Computed values

According to PBEsol, Mg4ScSe5 (I4/mmm) has an elastic constant C33 of 129.1 GPa, an elastic constant C44 of 28.76 GPa, a Poisson's ratio (Hill average) of 0.251, a longitudinal speed of sound in a polycrystal of 5.210 km/s, a transverse speed of sound in a polycrystal of 3.004 km/s and an elastic Debye temperature of 364.5 K.
According to HSE06, a neutral indium-on-gold antisite (In_{Au}) (site 3 of 7) in orthorhombic In3CuAu12 (Amm2, no. 38) (calculated in a cell of 32 atoms) has a density of states within about 0.4 eV of the Fermi level of 0.250 states/eV per atom.
According to SOGGA, a (001)-oriented monoclinic V2Nb2C3 surface (C2/m, no. 12) (slab thickness = 14.9 Å) has a work function of 3.77 eV.
According to rev-vdW-DF2, a neutral palladium-on-zinc antisite (Pd_{Zn}) (site 2 of 3) in tetragonal AlZn4Pd3La2 (P-4m2, no. 115) (30-atom supercell, elemental reference states) (remark: doubtful: it includes the strain energy of another functional's geometry) has a formation energy of -0.16 eV.
According to PBEsol, the (100) surface of TaVMo (P4/nmm) (6.2 Å film) has a density of states within about 0.2 eV of the Fermi level of 1.057 states/eV per atom.
According to PBEsol, the (100) surface of SrCuMnGe2 (I-4m2) (4.2 Å film) has a density of states within about 0.2 eV of the Fermi level of 0.683 states/eV per atom, a spin polarisation near the Fermi level of -18.33 % and a largest spin moment on one atom of 3.554 μB.
At the r²SCAN+rVV10 level, a cadmium atom occupying a germanium lattice site (Cd_{Ge}) in trigonal Ge2As2Te5 (P-3m1, no. 164) (doped with 25% cadmium) shows a lattice constant a of 4.136 Å, a lattice constant c of 16.76 Å, a mean distance from the doped site to its 6 nearest neighbours of 2.987 Å and a change in volume per atom of 0.303 %.
At the HSE06 level, a (010)-oriented monoclinic ordered Mg0.5Hg0.5Se surface (Cm, no. 8) (slab thickness = 8.6 Å) shows a calculated smallest direct gap of 2.311 eV.
According to r2SCAN, a (100)-oriented monoclinic GaNa4I5 surface (C2/m, no. 12) (slab thickness = 13.1 Å) has an ionization energy of 5.14 eV.
According to vdW-DF3-opt1, the (001) surface of Ir2Ni (I4/mmm) (16.2 Å film) (remark: doubtful: it includes the strain energy of another functional's geometry) has a surface energy of 3.46 J/m2.
According to HSE06, tetragonal SnY2S (I4_1/amd, no. 141) has a formation energy of -1.50 eV/atom.
According to EV93, a (100)-oriented tetragonal NiLaGeN surface (P4/nmm, no. 129) (slab thickness = 7.6 Å) has a density of states within about 0.2 eV of the Fermi level of 0.574 states/eV per atom.
At the PBEsol level, a (100)-oriented tetragonal Zr4Mg5 surface (I4/mmm, no. 139) (slab thickness = 9.8 Å) shows a work function of 3.24 eV.
According to r²SCAN+D3(BJ), the (001) surface of Ca2CdO3 (Immm) (15.0 Å film) has an electron affinity of 1.57 eV.
At the PBEsol level, a (100)-oriented orthorhombic PdK2Te2 surface (Immm, no. 71) (slab thickness = 10.0 Å) shows a surface energy of 0.61 J/m2.
At the MS1 level, monoclinic Cd4SeSTe2 (Pm, no. 6) shows a hole mass (harmonic mean over directions) of 0.202 m_e.